First-principles data

- bare W(110) slab, reaction [C4H9S]* + ZrCl4 → Cl* + [C4H9S]ZrCl3 at a full inhibitor layer of butanethiol (bound by BuSH → C4H9S* + ½ H2; 6.1 per nm²), 10 Pa gas pressure, 1.48 nm² cell: transition-state theory on rev-vdW-DF2//r2SCAN+rVV10 (remark: not checked against measurements; from a constrained structure, not a true saddle; the final products' energy is unknown; the top may be a constrained point on the way into the layer; with estimated vibrations) log10 of the net rate per site in s⁻¹ at 150 °C, ignoring competing reactions -46.2, log10 of the net rate per site in s⁻¹ at 250 °C, ignoring competing reactions -37.4, log10 of the net rate per site in s⁻¹ at 350 °C, ignoring competing reactions -31.4
- AlN(0001), with NH2 on three in four of the top Al atoms and NH3 on the rest, carrying the product of Mo(MeCp)(CO)2(NO) → Mo(MeCp)(CO)(NO)* + CO, H2 adsorbed, 10 Pa gas pressure, 1.00 nm² cell: transition-state theory on ωB97M-V//r2SCAN+rVV10 (remark: not checked against measurements; the polar slab has an unscreened field) common logarithm of the fraction of sites occupied by the intact molecule at equilibrium at 250 °C, disregarding reactions -6.9
- a-SiO<sub>2</sub> (4.1 OH/nm²), reaction O-H* + Ru(EtCp)2 → O-Ru(EtCp)* + EtCpH (Ru(EtCp)2 = bis(ethylcyclopentadienyl)ruthenium) at a full inhibitor layer of phenol (bound by phenol + OH* → C6H5O* + H2O; 4.1 per nm²), less one molecule per cell,, 10 Pa gas pressure, 1.45 nm² cell: transition-state theory on rev-vdW-DF2//r2SCAN+rVV10 (remark: not checked against measurements; from a constrained structure, not a true saddle; one patch of a glass that a learned potential made; the final products' energy is unknown; the slab has a lower form; with estimated vibrations) log10 of the net rate per site in s⁻¹ at 150 °C, ignoring competing reactions -67.2, log10 of the net rate per site in s⁻¹ at 250 °C, ignoring competing reactions -55.0, log10 of the net rate per site in s⁻¹ at 350 °C, ignoring competing reactions -46.6
- hydroxylated hexagonal La2O3(0001), with 10.0 OH per nm², reaction Ru(tmm)(CO)3 → RuC7H6O3* (in which the surface's O-H bond parts; Ru(tmm)(CO)3 = tricarbonyl(trimethylenemethane)ruthenium) at a full inhibitor layer of aniline (bound by aniline + OH* → C6H6N* + H2O; 3.3 per nm²), less one molecule per cell,, 1.20 nm² cell, gas at 10 Pa: transition-state theory on optB88-vdW//r2SCAN+rVV10 (remark: not checked against measurements; other bonds change too; the product can fall back, so it assumes a further step that takes 1 s; the slab has a lower form; the surface has many forms, and lower ones may exist; with estimated vibrations) log10 of the net rate per site in s⁻¹ at 150 °C, ignoring competing reactions -6.4, log10 of the net rate per site in s⁻¹ at 250 °C, ignoring competing reactions -8.0, log10 of the net rate per site in s⁻¹ at 350 °C, ignoring competing reactions -9.2
- O-bound tris(dimethylamido)molybdenum fragment from the reaction of Mo(NMe2)4 with surface O-H (byproduct HNMe2) on amorphous HfO<sub>2</sub> having 6.7 OH per nm², reaction Mo(NMe2)3* + H2 → MoH(NMe2)2* + HNMe2, 10 Pa gas pressure, 1.19 nm² cell: transition-state theory on rev-vdW-DF2//r2SCAN+rVV10 (remark: not checked against measurements; one patch of a glass that a learned potential made; the precursor's own reaction is doubtful) Arrhenius activation energy at 250 °C, relative to the adsorbed state 0.72 eV, common logarithm of the forward reaction rate coefficient (per second, from the adsorbed state) at 250 °C 4.3, log10 of the reverse rate constant in s⁻¹ at 250 °C 7.7, −k<sub>B</sub> d ln k<sub>des</sub>/d(1/T) of the gaseous product at 250 °C 0.48 eV, log10 k<sub>des</sub> (k<sub>des</sub> in s⁻¹) for the gaseous product at 250 °C 12.5, log10 of the reaction probability at 250 °C -9.2
- a-Ta<sub>2</sub>O<sub>5</sub> (4.7 OH/nm²), reaction C2H5O* + H2O → EtOH + OH* at a full inhibitor layer of ethanol (bound by EtOH + OH* → C2H5O* + H2O; 4.7 per nm²), 1.27 nm² surface unit cell: ωB97M-V//r2SCAN+rVV10 (remark: r2SCAN+rVV10 missed its lab check on layers' densities and losses; one patch of a glass that a learned potential made; the slab has a lower form) activation barrier from the adsorbed state 0.73 eV, transition-state energy relative to the separated reactants 0.07 eV, ΔE<sub>r</sub> for forming the adsorbed products from the non-interacting reactants -0.36 eV, ΔE<sub>rxn</sub> (separated reactants → separated products) 0.37 eV, reaction energy for desorption of the gaseous product 0.73 eV
- bare Cu(111) slab, HfCl4 adsorbed on a full inhibitor layer of diethyl disulfide (bound by Et2S2 → 2 C2H5S*; 2.7 per nm²), 10 Pa gas pressure, 1.48 nm² cell: transition-state theory on r2SCAN+rVV10 (remark: not checked against measurements; with estimated vibrations) common logarithm of the fraction of sites occupied by the intact molecule at equilibrium at 250 °C, disregarding reactions -5.7
- amorphous Al<sub>2</sub>O<sub>3</sub> with a surface F density of 7.2 nm⁻², bis(cyclopentadienyl)ruthenium adsorbed, 1.11 nm² surface unit cell: transition-state theory on r2SCAN+rVV10 (remark: not checked against measurements; one patch of a glass that a learned potential made; the slab has a lower form) Arrhenius E<sub>des</sub> for intact molecular desorption at 250 °C 0.91 eV, log10(ν<sub>des</sub> / s⁻¹) for desorption of the intact molecule at 250 °C 16.6, log10(k<sub>des</sub>/s⁻¹) for molecular desorption at 150 °C 5.8, log10(k<sub>des</sub>/s⁻¹) for molecular desorption at 250 °C 7.9, log10(k<sub>des</sub>/s⁻¹) for molecular desorption at 350 °C 9.3, log10(k<sub>des</sub>/s⁻¹) for molecular desorption at 450 °C 10.2
- bare Mo(110) slab, reaction Ta(NtBu)(NMe2)3 → C10H26N4Ta* + H* (by C-H scission; Ta(NtBu)(NMe2)3 = (tert-butylimido)tris(dimethylamido)tantalum) at a full inhibitor layer of aniline (bound by aniline → C6H6N* + ½ H2; 2.6 per nm²), 10 Pa gas pressure, 1.54 nm² cell: transition-state theory on r2SCAN+rVV10 (remark: not checked against measurements; an unconfirmed saddle; with estimated vibrations) log10(A / s⁻¹) for the reaction from the adsorbed state at 250 °C 9.7, common logarithm of the forward reaction rate coefficient (per second, from the adsorbed state) at 250 °C -7.0
- amorphous Si3N4 with 4.3 NH2 and 4.3 NH per nm², carrying the product of N-H* + MoO2(acac)2 → N-MoO2(acac)* + Hacac, reaction MoO2(acac)* + H2 → MoHO(OH)(acac)*, 10 Pa gas pressure, 2.33 nm² cell: transition-state theory on HSE06-D3(BJ)//r2SCAN+rVV10 (remark: not checked against measurements; its edge-sharing tetrahedra may be unusually reactive; one patch of a glass that a learned potential made; the precursor's own reaction is doubtful; the reference surface relaxed to a lower form; the slab has a lower form; with estimated vibrations) common logarithm of the forward reaction rate coefficient (per second, from the adsorbed state) at 250 °C -5.4
- distorted bare cubic TaN(100) surface, reaction butanal → C4H7O* + H* (by C-H scission, with the H going to the surface's N), 1.54 nm² surface unit cell: rev-vdW-DF2//r2SCAN+rVV10 (remark: not checked against measurements; its electronic state is in doubt; the ideal slab's distortion is peculiar to this cell) ΔE<sub>r</sub> for forming the adsorbed products from the non-interacting reactants -1.27 eV
- 4H-SiC(0001) slab with every top-layer silicon atom terminated by one OH group, reaction O-H* + HfCp(NMe2)3 → O-Hf(C5H5)(NMe2)2* + HNMe2 (HfCp(NMe2)3 = (cyclopentadienyl)tris(dimethylamido)hafnium), 0.98 nm² surface unit cell: rev-vdW-DF2//r2SCAN+rVV10 (remark: not checked against measurements; on the hexagonally stacked one of this polytype's two terraces) ΔE<sub>rxn</sub> (separated reactants → separated products) -0.65 eV, E(separated products) − E(separated reactants), with the surface annealed -0.76 eV
- amorphous MoO3 with 4.1 OH per nm² (a model of molybdenum's native oxide), reaction O-H* + Ru(EtCp)2 → O-Ru(EtCp)* + EtCpH (Ru(EtCp)2 = bis(ethylcyclopentadienyl)ruthenium) at a full inhibitor layer of butanethiol (bound by BuSH + OH* → C4H9S* + H2O; 4.1 per nm²), less one molecule per cell,, 1.46 nm² cell, gas at 10 Pa: transition-state theory on HSE06-D3(BJ)//r2SCAN+rVV10 (remark: not checked against measurements; a spectator ligand has slipped on or left its metal; from a constrained structure, not a true saddle; its electronic state is in doubt; one patch of a glass that a learned potential made; other bonds change too; with estimated vibrations) log10 of the reverse rate constant in s⁻¹ at 250 °C 10.6
- bare Ru(0001) slab, reaction MoO2(acac)2 → MoO2(acac)* + acac* (MoO2(acac)2 = bis(acetylacetonato)dioxomolybdenum), 10 Pa gas pressure, 1.57 nm² cell: transition-state theory on optB88-vdW//r2SCAN+rVV10 (remark: r2SCAN+rVV10 missed its lab check on sticking probabilities; a bond of the adsorbed molecule is much longer than in the gas; a higher saddle may lie on the way; an unconfirmed saddle; with estimated vibrations) log10 of the net rate per site in s⁻¹ at 150 °C, ignoring competing reactions 3.8, log10 of the net rate per site in s⁻¹ at 250 °C, ignoring competing reactions 3.3, log10 of the net rate per site in s⁻¹ at 350 °C, ignoring competing reactions 2.8, log10 of the net rate per site in s⁻¹ at 450 °C, ignoring competing reactions 2.4
- TiN(100) (clean surface), reaction GaCl3 → GaCl2* + Cl* at a full inhibitor layer of butanethiol (bound by BuSH → C4H9S* + ½ H2; 5.6 per nm²), 10 Pa gas pressure, 1.78 nm² cell: transition-state theory on r2SCAN+rVV10 (remark: not checked against measurements; from a constrained structure, not a true saddle; the inhibitors move aside, over an unknown barrier; the reference layer relaxed to a lower form; the top may be a constrained point on the way into the layer; with estimated vibrations) log10(A / s⁻¹) for the reaction from the adsorbed state at 250 °C 12.1, common logarithm of the forward reaction rate coefficient (per second, from the adsorbed state) at 250 °C -2.3
- amorphous WO<sub>3</sub> with 4.1 OH/nm² (model of the native oxide on W), reaction MoCl5 → MoCl4* + Cl* at a full inhibitor layer of acetic acid (bound by AcOH + OH* → C2H3O2* + H2O; 3.4 per nm²), less one molecule per cell,, 10 Pa gas pressure, 1.46 nm² cell: transition-state theory on r2SCAN+rVV10 (remark: not checked against measurements; a higher saddle may lie on the way; an unconfirmed saddle; one patch of a glass that a learned potential made; the product can fall back, so it assumes a further step that takes 1 s; with estimated vibrations) log10 of the net rate per site in s⁻¹ at 250 °C, ignoring competing reactions -1.7, log10 of the net rate per site in s⁻¹ at 400 °C, ignoring competing reactions -4.4, log10 of the net rate per site in s⁻¹ at 550 °C, ignoring competing reactions -6.0